{"formula": "Ni deposited on Ni(111) by thermal ALD, precursor Ni(dmap)2, co-reactant N2O", "case": "doses: 10 Pa for 2 s then 100 Pa for 10 s, with 5 s purges, dmap: 1-dimethylamino-2-propoxide", "xc": "a mean-field microkinetic model on r²SCAN+rVV10//rev-vdW-DF2 (worse than guessing on published processes)", "remark": "this model missed its lab check; the model has no sink for the precursor's carbon, so any that stays limits growth; no growth of Ni, with solid C favoured; that may be false, as this functional puts deposition too far uphill", "net Ni growth per cycle (100 °C) [atoms/nm²]": 0.00}
{"formula": "thermal ALD of NiSi on Ni/Si-terminated NiSi(010) (axes b < a < c) from Ni(acac)2, then SiH3CH3", "case": "doses: 10 Pa for 2 s then 100 Pa for 10 s, with 5 s purges, acac: acetylacetonate", "xc": "a mean-field microkinetic model on rev-vdW-DF2 (worse than guessing on published processes)", "remark": "this model missed its lab check; the precursor already loosens a ligand as it lands; the model has no sink for the precursor's carbon, so any that stays limits growth; saturation is unsure, as dense layers rebuild the surface; no growth of NiSi, with solid SiC favoured; that may be false, as this functional puts deposition too far uphill", "net Ni growth per cycle (300 °C) [atoms/nm²]": 0.00, "net Si growth per cycle (300 °C) [atoms/nm²]": 0.00}